Computed values

[r²SCAN+SOC] tetragonal NbRuV (I4mm, tetragonal): ΔHf = -0.26 eV/atom
[optB88-vdW] orthorhombic CPbSi₄ (Imm2, orthorhombic), uniaxially strained by -2.4% along [010]: density of states N(E) averaged over approximately EF ± 0.2 eV = 0.275 states/eV per atom, strain energy = 4.800 meV per atom, applied uniaxial stress (σ > 0 for tension) = -3.217 GPa
[GW (G0W0 from r²SCAN)] monoclinic ordered In₀.₇₅Ga₀.₂₅P₀.₇₅As₀.₂₅ (Cm, monoclinic), biaxially strained by -1.2% in the (001) plane: calculated smallest valence-to-conduction band gap at the same k-point = 1.159 eV
[r2SCAN meta-GGA] tetragonal InNiSn (P4/nmm, tetragonal): ΔHf = -0.11 eV/atom
[optB88-vdW] triclinic As₂Se₄Sr (P1, triclinic): ΔHf = -0.64 eV/atom
[r2SCAN meta-GGA] tetragonal ordered Mg₀.₅Zn₀.₅O (P4/nmm, tetragonal), biaxially strained by -3% in the (001) plane: out-of-plane strain ε⊥ for the (001) orientation = 3.060 %
[HSE06 hybrid DFT] orthorhombic ordered Cd₀.₆Zn₀.₄Se₀.₄Te₀.₆ (Imm2, orthorhombic): V/N = 30.1 Å³/atom
[GGA-PBEsol] rhombohedral elemental manganese (R3̄m, rhombohedral), +2% biaxial strain in (0001), no Poisson relaxation: frequency of the lowest Γ-point optical mode (negative values denote imaginary frequencies) = 116.7 1/cm
[PBEsol+D3] tetragonal Al₃Ga₂InP₆ (P4̄m2, tetragonal): calculated band gap Eg = 1.45 eV
[GGA-PBEsol] hexagonal Pt₂ScZn₃ (P6/mmm, hexagonal), biaxially strained by +0.5% in the (0001) plane: density of states N(E) averaged over approximately EF ± 0.2 eV = 0.551 states/eV per atom, strain energy = 0.645 meV per atom, mean in-plane normal stress in the tension-positive convention = 1.213 GPa
[HSE06 hybrid DFT] BaPbBO3Br (P3), +2.4% biaxial strain in the (0001) plane, other dimensions held: calculated band gap Eg = 5.17 eV
[rev-vdW-DF2] tetragonal Ag₂Hf (P4/nmm, tetragonal), 5 GPa: V/N = 18.0 Å³/atom
[HSE12s+SOC] orthorhombic C₂TaZr (Pmmn, orthorhombic): calculated band gap Eg = 0.00 eV
[DFT-LDA] orthorhombic ordered Sn₀.₂₅Ge₀.₅Si₀.₂₅O₂ (Cmmm, orthorhombic): calculated band gap Eg = 2.12 eV
[r2SCAN meta-GGA] Sr2Cr3As2O2 (I-4m2), at 4 GPa: V/N = 16.1 Å³/atom
[HSE06 hybrid DFT] tetragonal N₃Ti₂Y (I4/mmm, tetragonal), 3 GPa (remark: without LO-TO splitting): top zone-centre optical mode = 619 1/cm
[GGA-PBEsol] GaSiO3 (P-31m), +0.75% shear strain between [0001] and [11-20]: static dielectric constant = 8.3
[r2SCAN meta-GGA] Co2NiSn4 (R-3m), on the lattice of Co2AgSn4 (remark: without LO-TO splitting): top zone-centre optical mode = 183 1/cm
[r²SCAN+rVV10] monoclinic ordered NaHgTe₀.₅Se₀.₅ (C2/m, monoclinic): ΔHf = -0.61 eV/atom
[DFT-LDA] Li3PTe4 (I-43m): calculated band gap Eg = 0.00 eV
[rev-vdW-DF2] orthorhombic AgRb₂Sb (Cmcm, orthorhombic) (remark: doubtful): directionally averaged hole effective mass (harmonic mean) = 2.509 m0
[r²SCAN+rVV10] tetragonal Al₂Ni₃Zn (P4/mmm, tetragonal): ΔHf = -0.53 eV/atom
[r2SCAN meta-GGA] MgInCu (P4/nmm): V/N = 18.9 Å³/atom
[LAK] CsLiMnTe2 (I-4m2), +1.6% biaxial strain in the (001) plane, other dimensions held (remark: not the ground state): total magnetic moment per atom = 1.00 μB per atom
[PET-OMAD-S (machine-learned potential)] monoclinic ordered Zn₀.₅Cd₀.₂₅Hg₀.₂₅S₀.₇₅Se₀.₂₅ (Pm, monoclinic), biaxially strained by +1.2% in the (001) plane (remark: without LO-TO splitting): top zone-centre optical mode = 306 1/cm
[HSE06 hybrid DFT] tetragonal dimanganese phosphide (P4/nmm, tetragonal) (remark: not the ground state; doubtful): ΔHf = -0.32 eV/atom
[SevenNet-l3i5 (machine-learned potential)] monoclinic ordered In₀.₇₅Al₀.₂₅Sb₀.₅As₀.₅ (C2, monoclinic) (remark: without LO-TO splitting): top zone-centre optical mode = 324 1/cm
[PET-MAD-S 1.6 (machine-learned potential)] orthorhombic Hg₃STe₂ (Imm2, orthorhombic): bulk modulus B = 43 GPa
[HSE06+D3(BJ)] laitakarite (Bi₄Se₃) (R3̄m, rhombohedral), uniaxially strained by -3% along [11̄00]: strain energy = 4.519 meV per atom, applied uniaxial stress (σ > 0 for tension) = -1.439 GPa
[r²SCANh] tetragonal BrCl₄IRb₂Se (I4mm, tetragonal), biaxially strained by +2.4% in the (110) plane: calculated band gap Eg = 2.51 eV
[GGA-PBEsol] tetragonal AlIr₂Sc (P4/mmm, tetragonal) (remark: doubtful: the cell and its end members may not have kept one structure): energy of mixing ΔE_mix (reference states: ScIr and AlIr, both in space group Pm3̄m) = -1.028 meV per atom
[MACE-MPA-0 (machine-learned potential)] Ti2Si3C5 (P3m1): ΔHf = -0.13 eV/atom